Computed values

compound	space group	case	theory	E_strain [meV atom⁻¹]	avg. in-plane stress (+ = tension) [GPa]
Cd2HfO4	C2/m	+2.25% biaxial strain in the (001) plane, other dimensions held	r²SCAN	9.193	4.594